First-principles data

RPBE//rev-vdW-DF2 predicts that Mo(s) formation from Mo(PF3)6(g) and 18 H2(g) with 6 PH3(g) and 18 HF(g) as by-products (remark: this method missed its lab check, putting depositions too far uphill) has a ΔE_rxn (electronic) of 7.93 eV, a Gibbs reaction energy at 200 °C, all gases at 1 bar each of 3.55 eV, a Gibbs reaction energy at 300 °C, all gases at 1 bar each of 2.41 eV and a Gibbs reaction energy at 400 °C, all gases at 1 bar each of 1.31 eV. HSE06 predicts that a Sc_Ga center in ZnInGaO4 [R3m, #160] (ordered cell, neutral defect) has a Sc self-force constant along the softest principal axis of 17.8 eV/Å², an intermediate principal on-site spring constant k_mid of scandium of 22.2 eV/Å² and an on-site force constant of Sc along the stiffest direction of 22.2 eV/Å². PBEsol on HSE06 geometries predicts that the O_i–Va_Si center in 4H-SiC (4H polytype, charge +1, spin 1/2, on the hexagonal site of Si, about Cs symmetry, nucleus: Si with 4 C at 1.88 to 1.89 Å, 4.59 Å from the atom with the most spin) (remark: a lower, rearranged state exists) has a Voronoi atomic spin population ρ of 0.007 electrons. r²SCAN+rVV10 gives the reaction O-H* + SiHCl3 → O-SiCl3* + H2 on amorphous Al2O3 with 7.2 OH per nm² (1.11 nm² cell) (remark: one patch of a glass that a learned potential made; other bonds change too; the slab has a lower form) a transition-state Bader charge of the reacting Si atom of 3.06 e. rev-vdW-DF2//r²SCAN+rVV10 predicts that a full inhibitor layer of bis(dimethylamino)dimethylsilane (bound by SiMe2(NMe2)2 + H* → SiC4H12N* + C2H7N) on β-Si3N4(0001) with 6.0 × 10¹⁴ cm⁻² OH and 6.0 × 10¹⁴ cm⁻² NH (1.50 nm² slab cell, inhibitor loading 2.0 molecules/nm²) (remark: r2SCAN+rVV10 missed its lab check on layers' densities and losses; the slab has a lower form) has a mean reaction energy per molecule of -1.04 eV and an energy change on re-adsorption of the most loosely bound inhibitor molecule of -1.20 eV. ωB97X-D3(BJ) predicts that the transition state of the gas-phase abstraction Ir(MeCp)(cod) + OH → Ir(cyclo[C(CH2)CHCHCHCH])(cod) + H2O (doublet path; cod: 1,5-cyclooctadiene) has an abs(ν_imag) of 976 1/cm, a sum of Hirshfeld charges on the atoms of the first reactant of 0.14 e and an excess of spin-up over spin-down electrons on the first reactant's atoms of 0.37. PBEsol gives Ga,Ta co-doped antipolar orthorhombic Pbca Hf0.5Zr0.5O2 with 12.5% Ga and 12.5% Ta on the cation sites (cell and ions relaxed to zero stress, single Hf12Zr12Ga4Ta4O64 SQS cell) (remark: not checked against measurements) a shortest axis of the pseudocubic unit cell of 4.957 angstrom, an intermediate edge length of the pseudocubic cell of 5.021 angstrom and a pseudocubic long-axis length of 5.185 angstrom. optB88-vdW//rev-vdW-DF2 gives the reaction RuCp2* → Ru(cyclo[CCHCHCHCH])(Cp)* + H* on Ru(0001) (remark: the same calculation in rev-vdW-DF2 missed its lab check) an intrinsic activation energy of the surface step, from the adsorbed reactant of 0.31 eV and a transition-state energy referenced to the vapour-phase reactant of -0.78 eV.